We ran PBEsol on polar orthorhombic (Pca21) ZrO2 with Ge on 3.12% of the cation sites (stress-free, one quasi-random Zr31GeO64 cell, single domain, axis 1 the long one and 3 along the polarization as counted from fluorite) (remark: not checked against measurements) and found that its piezoelectric constant d33 is -2.4 pm/V, its piezoelectric constant d31 is -3.5 pm/V, its piezoelectric constant d32 is -3.1 pm/V, its piezoelectric constant d15 is -4.0 pm/V, its piezoelectric constant d24 is 11.1 pm/V and its piezoelectric constant d33,f of a clamped film (along c) is -4.46 pm/V. We ran LDA on magnesium- and niobium-codoped wurtzite GaN, with 25% and 12.5% of cation sites occupied, respectively (stress-free, one quasi-random Ga30Mg12Nb6N48 cell, single domain) (remark: the same calculation in r2SCAN+rVV10 missed its lab check) and found that its piezoelectric constant d33 is 8.2 pm/V, its piezoelectric constant d31 is -3.3 pm/V, its piezoelectric constant d15 is -3.9 pm/V and its piezoelectric constant d33,f of a clamped film (along c) is 5.47 pm/V. When wurtzite AlN with Er on 33.3% of the cation sites (stress-free, one quasi-random Al32Er16N48 cell, single domain) is calculated with r2SCAN+rVV10 (remark: this method missed its lab check), the piezoelectric constant d33 is 16.7 pm/V, the piezoelectric constant d31 is -7.1 pm/V, the piezoelectric constant d15 is -4.6 pm/V and the piezoelectric constant d33,f of a clamped film (along c) is 9.02 pm/V. We ran r2SCAN on Pca2₁ HfO<sub>2</sub> with 6.25% C on the cation sites (stress-free, one quasi-random Hf30C2O64 cell, single domain, axis 1 the long one and 3 along the polarization as counted from fluorite) (remark: not checked against measurements) and found that its piezoelectric constant d33 is -0.1 pm/V, its piezoelectric constant d31 is -3.9 pm/V, its piezoelectric constant d32 is -1.8 pm/V, its piezoelectric constant d15 is -3.6 pm/V, its piezoelectric constant d24 is 5.8 pm/V and its piezoelectric constant d33,f of a clamped film (along c) is -1.71 pm/V. When polar orthorhombic (Pca21) HfO2 with Lu on 12.5% of the cation sites and Ta on 12.5% of the cation sites (stress-free, one quasi-random Hf24Lu4Ta4O64 cell, single domain, axis 1 the long one and 3 along the polarization as counted from fluorite) is calculated with PBEsol (remark: not checked against measurements), the piezoelectric constant d33 is -2.0 pm/V, the piezoelectric constant d31 is -3.3 pm/V, the piezoelectric constant d32 is -1.7 pm/V, the piezoelectric constant d15 is -2.9 pm/V, the piezoelectric constant d24 is 8.2 pm/V and the piezoelectric constant d33,f of a clamped film (along c) is -3.61 pm/V. We ran HSE06 on Sc,V-codoped polar orthorhombic ZrO<sub>2</sub> (Pca2₁) with 3.12% Sc and 3.12% V on the cation sites (stress-free, one quasi-random Zr30ScVO64 cell, single domain, axis 1 the long one and 3 along the polarization as counted from fluorite) (remark: not checked against measurements) and found that its piezoelectric constant d33 is -1.7 pm/V, its piezoelectric constant d31 is -7.1 pm/V, its piezoelectric constant d32 is -2.3 pm/V, its piezoelectric constant d15 is -8.0 pm/V, its piezoelectric constant d24 is 7.6 pm/V and its piezoelectric constant d33,f of a clamped film (along c) is -3.98 pm/V. When wurtzite AlN with B on 12.5% of the cation sites and La on 12.5% of the cation sites (stress-free, one quasi-random Al36B6La6N48 cell, single domain) is calculated with HSE06 (remark: the same calculation in r2SCAN+rVV10 missed its lab check; uncertain, as one strain is very soft), the piezoelectric constant d33 is 8.3 pm/V, the piezoelectric constant d31 is -3.4 pm/V and the piezoelectric constant d15 is -8.4 pm/V. When wurtzite ZnO containing 41.7 at.% calcium relative to total cations (stress-free, one quasi-random Zn28Ca20O48 cell, single domain) is calculated with r2SCAN (remark: the same calculation in r2SCAN+rVV10 missed its lab check; uncertain, as one strain is very soft), the piezoelectric constant d33 is 111.4 pm/V, the piezoelectric constant d31 is -42.6 pm/V and the piezoelectric constant d15 is -8.6 pm/V. When Be-substituted wurtzite Al<sub>0.75</sub>Sc<sub>0.25</sub>N, 6.25% on cation sites, with 2.08% of N sites vacant to compensate (stress-free, one quasi-random Al33Sc12Be3N47 cell, single domain) is calculated with LDA (remark: the same calculation in r2SCAN+rVV10 missed its lab check), the piezoelectric constant d33 is 17.6 pm/V, the piezoelectric constant d31 is -6.6 pm/V, the piezoelectric constant d15 is -3.1 pm/V and the piezoelectric constant d33,f of a clamped film (along c) is 10.16 pm/V. When Hf<sub>0.5</sub>Zr<sub>0.5</sub>O<sub>2</sub> (polar orthorhombic Pca2₁) doped with Eu on 6.25% of the cation sublattice and charge-balanced by vacancies on 1.56% of O sites (stress-free, one quasi-random Hf15Zr15Eu2O63 cell, single domain, axis 1 the long one and 3 along the polarization as counted from fluorite) is calculated with LDA (remark: not checked against measurements), the piezoelectric constant d33 is -3.4 pm/V, the piezoelectric constant d31 is -0.2 pm/V, the piezoelectric constant d32 is -2.8 pm/V, the piezoelectric constant d15 is -1.4 pm/V, the piezoelectric constant d24 is 8.5 pm/V and the piezoelectric constant d33,f of a clamped film (along c) is -4.50 pm/V. We ran r2SCAN+rVV10 on calcium- and silicon-codoped wurtzite Al<sub>0.67</sub>Sc<sub>0.33</sub>N, with 4.17% and 4.17% of cation sites occupied, respectively (stress-free, one quasi-random Al28Sc16Si2Ca2N48 cell, single domain) (remark: this method missed its lab check) and found that its piezoelectric constant d33 is 21.9 pm/V, its piezoelectric constant d31 is -8.2 pm/V, its piezoelectric constant d15 is -3.1 pm/V and its piezoelectric constant d33,f of a clamped film (along c) is 11.46 pm/V. When AlN (wurtzite), Zr content 6.25% of cation sites, compensating cation vacancies 2.08% of cation sites (stress-free, one quasi-random Al44Zr3N48 cell, single domain) is calculated with r2SCAN+rVV10 (remark: this method missed its lab check), the piezoelectric constant d33 is 8.7 pm/V, the piezoelectric constant d31 is -3.1 pm/V, the piezoelectric constant d15 is -2.5 pm/V and the piezoelectric constant d33,f of a clamped film (along c) is 6.53 pm/V. We ran HSE06 on wurtzite Al0.75Sc0.25N with Ca on 2.08% of the cation sites and Zr on 2.08% of the cation sites (stress-free, one quasi-random Al34Sc12ZrCaN48 cell, single domain) (remark: the same calculation in r2SCAN+rVV10 missed its lab check) and found that its piezoelectric constant d33 is 15.6 pm/V, its piezoelectric constant d31 is -5.8 pm/V, its piezoelectric constant d15 is -2.8 pm/V and its piezoelectric constant d33,f of a clamped film (along c) is 9.35 pm/V. When magnesium- and hafnium-codoped wurtzite Al<sub>0.75</sub>Sc<sub>0.25</sub>N, with 8.33% and 8.33% of cation sites occupied, respectively (stress-free, one quasi-random Al28Sc12Hf4Mg4N48 cell, single domain) is calculated with LDA (remark: the same calculation in r2SCAN+rVV10 missed its lab check), the piezoelectric constant d33 is 49.5 pm/V, the piezoelectric constant d31 is -17.4 pm/V, the piezoelectric constant d15 is -2.5 pm/V and the piezoelectric constant d33,f of a clamped film (along c) is 19.43 pm/V. When wurtzite GaN with Nd on 16.7% of the cation sites (stress-free, one quasi-random Ga40Nd8N48 cell, single domain) is calculated with r2SCAN+rVV10 (remark: this method missed its lab check), the piezoelectric constant d33 is 5.6 pm/V, the piezoelectric constant d31 is -2.8 pm/V, the piezoelectric constant d15 is -5.8 pm/V and the piezoelectric constant d33,f of a clamped film (along c) is 3.49 pm/V. When HfO<sub>2</sub> (polar orthorhombic Pca2₁) doped with Sc on 18.8% of the cation sublattice and charge-balanced by vacancies on 4.69% of O sites (stress-free, one quasi-random Hf26Sc6O61 cell, single domain, axis 1 the long one and 3 along the polarization as counted from fluorite) is calculated with PBEsol (remark: not checked against measurements; the polar phase is strongly distorted; a more distorted form of the stress-free polar phase is lower; functionals disagree widely), the piezoelectric constant d33 is 1.7 pm/V and the piezoelectric constant d33,f of a clamped film (along c) is 1.42 pm/V. When zinc- and silicon-codoped wurtzite Al<sub>0.75</sub>Sc<sub>0.25</sub>N, with 4.17% and 4.17% of cation sites occupied, respectively (stress-free, one quasi-random Al32Sc12Si2Zn2N48 cell, single domain) is calculated with r2SCAN+rVV10 (remark: this method missed its lab check), the piezoelectric constant d33 is 14.3 pm/V, the piezoelectric constant d31 is -5.3 pm/V, the piezoelectric constant d15 is -2.8 pm/V and the piezoelectric constant d33,f of a clamped film (along c) is 8.78 pm/V. We ran LDA on wurtzite GaN containing 25 at.% indium relative to total cations (stress-free, one quasi-random Ga36In12N48 cell, single domain) (remark: the same calculation in r2SCAN+rVV10 missed its lab check) and found that its piezoelectric constant d33 is 3.9 pm/V, its piezoelectric constant d31 is -2.0 pm/V, its piezoelectric constant d15 is -4.4 pm/V and its piezoelectric constant d33,f of a clamped film (along c) is 2.72 pm/V. We ran r2SCAN+rVV10 on Hf<sub>0.75</sub>Zr<sub>0.25</sub>O<sub>2</sub> (polar orthorhombic Pca2₁) doped with La on 6.25% of the cation sublattice and charge-balanced by vacancies on 1.56% of O sites (stress-free, one quasi-random Hf23Zr7La2O63 cell, single domain, axis 1 the long one and 3 along the polarization as counted from fluorite) (remark: not checked against measurements) and found that its piezoelectric constant d33 is -2.5 pm/V, its piezoelectric constant d31 is -2.6 pm/V, its piezoelectric constant d32 is -2.5 pm/V, its piezoelectric constant d15 is -3.3 pm/V, its piezoelectric constant d24 is 6.9 pm/V and its piezoelectric constant d33,f of a clamped film (along c) is -4.09 pm/V. When zinc- and silicon-codoped wurtzite GaN, with 4.17% and 4.17% of cation sites occupied, respectively (stress-free, one quasi-random Ga44Zn2Si2N48 cell, single domain) is calculated with HSE06 (remark: the same calculation in r2SCAN+rVV10 missed its lab check), the piezoelectric constant d33 is 2.6 pm/V, the piezoelectric constant d31 is -1.3 pm/V, the piezoelectric constant d15 is -2.9 pm/V and the piezoelectric constant d33,f of a clamped film (along c) is 1.91 pm/V. When wurtzite Al0.75Sc0.25N with Zn on 8.33% of the cation sites and Si on 8.33% of the cation sites (stress-free, one quasi-random Al28Sc12Si4Zn4N48 cell, single domain) is calculated with HSE06 (remark: the same calculation in r2SCAN+rVV10 missed its lab check), the piezoelectric constant d33 is 13.4 pm/V, the piezoelectric constant d31 is -5.0 pm/V, the piezoelectric constant d15 is -2.9 pm/V and the piezoelectric constant d33,f of a clamped film (along c) is 8.41 pm/V. We ran LDA on wurtzite Ga<sub>0.75</sub>Sc<sub>0.25</sub>N containing 33.3 at.% aluminum relative to total cations (stress-free, one quasi-random Ga20Al16Sc12N48 cell, single domain) (remark: the same calculation in r2SCAN+rVV10 missed its lab check) and found that its piezoelectric constant d33 is 12.5 pm/V, its piezoelectric constant d31 is -4.9 pm/V, its piezoelectric constant d15 is -3.5 pm/V and its piezoelectric constant d33,f of a clamped film (along c) is 7.65 pm/V. When wurtzite GaN containing 4.17 at.% neodymium relative to total cations (stress-free, one quasi-random Ga46Nd2N48 cell, single domain) is calculated with LDA (remark: the same calculation in r2SCAN+rVV10 missed its lab check), the piezoelectric constant d33 is 3.4 pm/V, the piezoelectric constant d31 is -1.8 pm/V, the piezoelectric constant d15 is -4.0 pm/V and the piezoelectric constant d33,f of a clamped film (along c) is 2.39 pm/V. We ran r2SCAN+rVV10 on Zn-substituted wurtzite GaN, 6.25% on cation sites, with 2.08% of N sites vacant to compensate (stress-free, one quasi-random Ga45Zn3N47 cell, single domain) (remark: this method missed its lab check) and found that its piezoelectric constant d33 is 3.0 pm/V, its piezoelectric constant d31 is -1.5 pm/V, its piezoelectric constant d15 is -3.5 pm/V and its piezoelectric constant d33,f of a clamped film (along c) is 2.20 pm/V.